DFT results

According to r2SCAN meta-GGA, fcc Zr has a Bader volume averaged over Zr sites of 23.2 Å3.